First-principles data

r²SCAN+rVV10 with PBEsol's Born charges and ε∞ predicts that perovskite SrHfO3 with 4 Ca for Sr in 8 formula units (one quasi-random cell, stress-free, space group Pm, pseudocubic axes a ≤ b ≤ c, single domain at 0 K and fixed strain) (remark: this method missed its lab check; the perovskite cell's tilts and polarity may come from its cation order) has an average static dielectric constant of 27.7, a static dielectric tensor component ε_aa of 32.2, a static permittivity ε_b of 27.1 and a static permittivity ε_c of 23.9.

hybrid DFT (HSE06) gives P42/nmc-phase Hf0.5Zr0.5O2 whose cation sites are 3.12% Zn and whose O sites are 1.56% vacant, the vacancies compensating the dopant (fully relaxed, single Zr16Hf15ZnO63 SQS) (remark: the same calculation in r2SCAN+rVV10 missed its lab check; the tetragonal cell is distorted, and is tetragonal only on average; functionals disagree widely) an ε_r^S (static, mean) of 34.5, a smallest eigenvalue of the static ε_r tensor at zero strain change of 20.3, a second-largest principal static permittivity at constant strain of 38.8 and a largest principal low-frequency dielectric constant, clamped (fixed strain) of 44.3.

DFT (r2SCAN) gives the polar o-phase of Hf0.5Zr0.5O2 (Pca2₁) ((101) film, in-plane biaxial strain +1%, a single quasi-random Hf16Zr16O64 configuration) (remark: not checked against measurements) an ε_r^S (static, mean) of 24.7, a static dielectric constant perpendicular to the film plane at constant strain of 22.8, a direction-averaged optical permittivity of 4.88, a static dielectric constant for E ∥ a (long axis), clamped cell of 20.9, an ε_b at fixed strain (static) of 27.7 and a clamped static relative permittivity along the polar axis c of 25.6.

r²SCAN+rVV10 gives polar orthorhombic (Pca21) HfO2 with Si on 6.25% of the cation sites and uncompensated vacancies on 1.56% of the O sites (stress-free, one quasi-random Hf30Si2O63 cell) (remark: not checked against measurements) an ε_r^S (static, mean) of 22.5, a direction-averaged optical permittivity of 4.82, a static dielectric constant for E ∥ a (long axis), clamped cell of 18.6, an ε_b at fixed strain (static) of 24.9 and a clamped static relative permittivity along the polar axis c of 24.0.

r²SCAN+rVV10 with PBEsol's Born charges and ε∞ predicts that anatase TiO2 with 3 Zr for Ti in 8 formula units (one quasi-random cell, stress-free, space group P2, the ideal anatase cell's axes a ≤ b, single domain at 0 K and fixed strain) (remark: this method missed its lab check; a very soft mode makes the permittivity uncertain along one axis; the cell is polar, so this may be a frozen ferroelectric's response) has an average static dielectric constant of 88.0, a static dielectric tensor component ε_aa of 117, a static permittivity ε_b of 117 and a static permittivity ε_c of 29.6.

DFT (r2SCAN) gives magnesium-doped ZrO2 in the polar Pca2_1 phase, Mg on 3.12% of cation sites with compensating V_O on 1.56% of O sites ((111) film, in-plane biaxial strain -2%, a single quasi-random Zr31MgO63 configuration) (remark: not checked against measurements) an ε_r^S (static, mean) of 24.7, a static dielectric constant perpendicular to the film plane at constant strain of 26.4, a direction-averaged optical permittivity of 4.96, a static dielectric constant for E ∥ a (long axis), clamped cell of 20.6, an ε_b at fixed strain (static) of 25.4 and a clamped static relative permittivity along the polar axis c of 28.1.

DFT (r2SCAN) predicts that Ce-substituted Pca2₁ ZrO2, 6.25% of cation sites ((001) film, in-plane biaxial strain 0%, a single quasi-random Zr30Ce2O64 configuration) (remark: not checked against measurements) has an ε_r^S (static, mean) of 27.2, a static dielectric constant perpendicular to the film plane at constant strain of 29.7, a direction-averaged optical permittivity of 5.16, a static dielectric constant for E ∥ a (long axis), clamped cell of 22.8, an ε_b at fixed strain (static) of 29.1 and a clamped static relative permittivity along the polar axis c of 29.7.

DFT (LDA) gives P42/nmc-phase ZrO2 whose cation sites are 12.5% Y and whose O sites are 3.12% vacant, the vacancies compensating the dopant (ε_xx = ε_yy = -2% referred to the polar phase's (111) plane, this phase's own lowest-energy orientation, one SQS realization, Zr28Y4O62) (remark: the same calculation in r2SCAN+rVV10 missed its lab check) an ε_r^S (static, mean) of 31.4, a clamped out-of-plane static dielectric constant, with the fourfold axis tilted about 55° from the normal of 34.5, a smallest eigenvalue of the static ε_r tensor at zero strain change of 25.8, a second-largest principal static permittivity at constant strain of 32.8 and a largest principal low-frequency dielectric constant, clamped (fixed strain) of 35.6.

DFT (r2SCAN) gives monoclinic (P21/c) Hf0.5Zr0.5O2 with Mn on 6.25% of the cation sites and compensating vacancies on 3.12% of the O sites (stress-free, one quasi-random Hf15Zr15Mn2O62 cell) an ε_r^S (static, mean) of 18.5, a smallest eigenvalue of the static ε_r tensor at zero strain change of 15.7, a second-largest principal static permittivity at constant strain of 19.3 and a largest principal low-frequency dielectric constant, clamped (fixed strain) of 20.3.

DFT (r2SCAN) gives barium-doped ZrO2 in the polar Pca2_1 phase, Ba on 6.25% of cation sites with compensating V_O on 3.12% of O sites ((111) film, in-plane biaxial strain 0%, a single quasi-random Zr30Ba2O62 configuration) (remark: not checked against measurements) an ε_r^S (static, mean) of 27.1, a static dielectric constant perpendicular to the film plane at constant strain of 28.2, a direction-averaged optical permittivity of 4.95, a static dielectric constant for E ∥ a (long axis), clamped cell of 23.8, an ε_b at fixed strain (static) of 26.9 and a clamped static relative permittivity along the polar axis c of 30.5.

hybrid DFT (HSE06) gives Er-doped monoclinic Hf0.5Zr0.5O2 (P21/c) with Er on 18.8% of cation sites and charge-compensating vacancies on 4.69% of O sites (fully relaxed, single Hf13Zr13Er6O61 SQS) an ε_r^S (static, mean) of 17.3, a smallest eigenvalue of the static ε_r tensor at zero strain change of 15.4, a second-largest principal static permittivity at constant strain of 17.8 and a largest principal low-frequency dielectric constant, clamped (fixed strain) of 18.7.

DFT (r2SCAN) predicts that Ge-doped t-ZrO2 (P42/nmc, 6.25% Ge on cation sites) (ε_xx = ε_yy = -1% referred to the polar phase's (001) plane, this phase's own lowest-energy orientation, one SQS realization, Zr30Ge2O64) (remark: the same calculation in r2SCAN+rVV10 missed its lab check) has an ε_r^S (static, mean) of 40.8, a strain-clamped static relative permittivity normal to the film, fourfold axis perpendicular to the film normal of 53.1, a smallest eigenvalue of the static ε_r tensor at zero strain change of 18.4, a second-largest principal static permittivity at constant strain of 50.5 and a largest principal low-frequency dielectric constant, clamped (fixed strain) of 53.6.

hybrid DFT (HSE06) predicts that P42/nmc-phase ZrO2 whose cation sites are 18.8% Yb and whose O sites are 4.69% vacant, the vacancies compensating the dopant (fully relaxed, single Zr26Yb6O61 SQS) (remark: the same calculation in r2SCAN+rVV10 missed its lab check; the tetragonal cell is distorted, and is tetragonal only on average; nearer to cubic than to tetragonal) has an ε_r^S (static, mean) of 29.2, a smallest eigenvalue of the static ε_r tensor at zero strain change of 27.1, a second-largest principal static permittivity at constant strain of 29.1 and a largest principal low-frequency dielectric constant, clamped (fixed strain) of 31.5.

DFT (LDA) gives polar orthorhombic (Pca21) ZrO2 with Sc on 12.5% of the cation sites and F on 6.25% of the anion sites (stress-free, one quasi-random Zr28Sc4O60F4 cell) an ε_r^S (static, mean) of 22.9, a static dielectric constant for E ∥ a (long axis), clamped cell of 20.1, an ε_b at fixed strain (static) of 24.1 and a clamped static relative permittivity along the polar axis c of 24.5.

DFT (r2SCAN) predicts that gadolinium-doped Hf0.5Zr0.5O2 in the polar Pca2_1 phase, Gd on 6.25% of cation sites with compensating V_O on 1.56% of O sites ((111) film, in-plane biaxial strain -1%, a single quasi-random Hf15Zr15Gd2O63 configuration) (remark: not checked against measurements) has an ε_r^S (static, mean) of 23.1, a static dielectric constant perpendicular to the film plane at constant strain of 23.5, a direction-averaged optical permittivity of 4.82, a static dielectric constant for E ∥ a (long axis), clamped cell of 20.0, an ε_b at fixed strain (static) of 24.4 and a clamped static relative permittivity along the polar axis c of 24.9.

DFT (PBEsol) gives tetragonal (P42/nmc) ZrO2 (clamped to the polar phase's (001) plane at -3% biaxial strain, in its own lowest orientation) (remark: the same calculation in r2SCAN+rVV10 missed its lab check) an ε_r^S (static, mean) of 41.3, a static ε_33^S/ε_0 (axis 3 along both the film normal and the fourfold axis) of 19.1, a smallest eigenvalue of the static ε_r tensor at zero strain change of 19.1, a second-largest principal static permittivity at constant strain of 47.1 and a largest principal low-frequency dielectric constant, clamped (fixed strain) of 57.8.

DFT (r2SCAN) gives indium-doped HfO2 in the polar Pca2_1 phase, In on 12.5% of cation sites with compensating V_O on 3.12% of O sites (fully relaxed, single Hf28In4O62 SQS) an ε_r^S (static, mean) of 21.5, a static dielectric constant for E ∥ a (long axis), clamped cell of 19.0, an ε_b at fixed strain (static) of 21.7 and a clamped static relative permittivity along the polar axis c of 23.8.

DFT (r2SCAN) predicts that P42/nmc-phase HfO2 whose cation sites are 3.12% Ba and whose O sites are 1.56% vacant, the vacancies compensating the dopant (ε_xx = ε_yy = -2% referred to the polar phase's (111) plane, this phase's own lowest-energy orientation, one SQS realization, Hf31BaO63) (remark: the same calculation in r2SCAN+rVV10 missed its lab check; the tetragonal cell is distorted, and is tetragonal only on average) has an ε_r^S (static, mean) of 27.6, a clamped out-of-plane static dielectric constant, with the fourfold axis tilted about 55° from the normal of 28.8, a smallest eigenvalue of the static ε_r tensor at zero strain change of 20.4, a second-largest principal static permittivity at constant strain of 28.7 and a largest principal low-frequency dielectric constant, clamped (fixed strain) of 33.7.

DFT (r2SCAN) predicts that P42/nmc-phase HfO2 whose cation sites are 6.25% Y and whose O sites are 1.56% vacant, the vacancies compensating the dopant (ε_xx = ε_yy = 0% referred to the polar phase's (001) plane, this phase's own lowest-energy orientation, one SQS realization, Hf30Y2O63) (remark: the same calculation in r2SCAN+rVV10 missed its lab check; the tetragonal cell is distorted, and is tetragonal only on average; linear only in small fields) has an ε_r^S (static, mean) of 30.3, a strain-clamped static relative permittivity normal to the film, fourfold axis perpendicular to the film normal of 33.1, a smallest eigenvalue of the static ε_r tensor at zero strain change of 20.5, a second-largest principal static permittivity at constant strain of 29.4 and a largest principal low-frequency dielectric constant, clamped (fixed strain) of 40.9.

DFT (LDA) predicts that Ca-doped rock-salt MgO (2 Ca replacing Mg in 16 formula units) (one quasi-random cell, stress-free, space group Fmmm, pseudocubic axes a ≤ b ≤ c, single domain at 0 K and fixed strain) (remark: the same calculation in r2SCAN+rVV10 missed its lab check; r2SCAN+rVV10 misses the rise in permittivity seen in real (Be,Mg)O films) has an average static dielectric constant of 11.3, a static dielectric tensor component ε_aa of 11.3, a static permittivity ε_b of 11.3 and a static permittivity ε_c of 11.4.

DFT (PBEsol) gives polar orthorhombic (Pca21) HfO2 with La on 12.5% of the cation sites and Ta on 12.5% of the cation sites (stress-free, one quasi-random Hf24La4Ta4O64 cell) (remark: the polar phase is strongly distorted) an ε_r^S (static, mean) of 32.4, a static dielectric constant for E ∥ a (long axis), clamped cell of 22.6, an ε_b at fixed strain (static) of 33.1 and a clamped static relative permittivity along the polar axis c of 41.3.

DFT (LDA) gives polar orthorhombic (Pca21) Hf0.5Zr0.5O2 with Ti on 25% of the cation sites (stress-free, one quasi-random Hf12Zr12Ti8O64 cell) an ε_r^S (static, mean) of 30.2, a static dielectric constant for E ∥ a (long axis), clamped cell of 26.7, an ε_b at fixed strain (static) of 34.7 and a clamped static relative permittivity along the polar axis c of 29.4.

r²SCAN+rVV10 with PBEsol's Born charges and ε∞ gives the rutile modification of TiO2 ((111) epilayer, in-plane biaxial strain 0%, space group P42/mnm, rutile prototype axes a ≤ b, monodomain, strain clamped, T = 0 K) (remark: this method missed its lab check; undoped rutile TiO2 comes out much too soft) an average static dielectric constant of 326, a static ε_r perpendicular to the film surface of 360, a static dielectric tensor component ε_aa of 272, a static permittivity ε_b of 272 and a static permittivity ε_c of 435.

hybrid DFT (HSE06) gives tetragonal (P42/nmc) ZrO2 with Ga on 6.25% of the cation sites and F on 3.12% of the anion sites (stress-free, one quasi-random Zr30Ga2O62F2 cell) (remark: the same calculation in r2SCAN+rVV10 missed its lab check; the tetragonal cell is distorted, and is tetragonal only on average) an ε_r^S (static, mean) of 36.0, a smallest eigenvalue of the static ε_r tensor at zero strain change of 17.3, a second-largest principal static permittivity at constant strain of 25.2 and a largest principal low-frequency dielectric constant, clamped (fixed strain) of 65.5.